We ran PBEsol on cubic IrPTe (P2$_1$3) and found that its bulk modulus is 175 GPa.
When InB3As4 (R3m) (at 10 GPa) is calculated with PET-OMAD-S (machine-learned potential) (remark: without LO-TO splitting), the highest zone-center phonon frequency is 733 cm⁻¹.
When YAlO3 (Pnma) (+2.4% uniaxial strain along [100]) is calculated with r2SCAN+D3(BJ), the energy relative to the unstrained cell is 4.378 meV/atom and the uniaxial stress, positive in tension is 5.760 GPa.
When tetragonal Zr-Ir compound Zr$_2$Ir (I4/mmm) is calculated with optPBE-vdW, the density of states within about 0.2 eV of the Fermi level is 0.732 states/eV per atom and the mean Fermi velocity is 3.866 10⁵ m/s.
We ran PET-MAD-S 1.6 (machine-learned potential) on tetragonal Nb$_3$Se$_2$ (niobium selenide) (I4/mmm) (remark: doubtful: it includes the strain energy of another functional's geometry) and found that its formation energy is -0.73 eV per atom.
When tetragonal SnMoO$_4$ (tin molybdenum oxide) (I4$_1$md) is calculated with HSE06 (remark: not the ground state), the largest spin moment on one atom is 1.304 μB.
When trigonal Hf-Pt compound Hf$_3$Pt$_2$ (P-3m1) is calculated with PBEsol (remark: without LO-TO splitting), the highest zone-center phonon frequency is 142 cm⁻¹.
We ran PET-OMat-S (machine-learned potential) on orthorhombic AlB$_3$P$_2$As$_2$ (Cmm2) and found that its lowest optical phonon at the zone centre (negative if imaginary) is 154.8 cm⁻¹.
We ran r2SCAN on cubic Mg$_4$SSe$_3$ (Pm-3m) (at a pressure of 9 GPa) and found that its volume is 17.7 Å³ per atom.
We ran PBEsol on Sr2MnCdO2Se2 (Cm) and found that its volume is 21.4 Å³ per atom.
We ran PET-MAD-S 1.6 (machine-learned potential) on cubic SrGeF$_6$ (Fm-3m) and found that its shear modulus (Hill average) is 18.83 GPa, its Young's modulus (Hill average) is 50.75 GPa, its elastic constant C11 is 146.7 GPa, its elastic constant C12 is 9.68 GPa, its elastic constant C44 is 4.68 GPa and its Poisson's ratio (Hill average) is 0.347.
We ran HSE06 on Rh5Pb (P2/m) and found that its density of states within about 0.4 eV of the Fermi level is 0.804 states/eV per atom.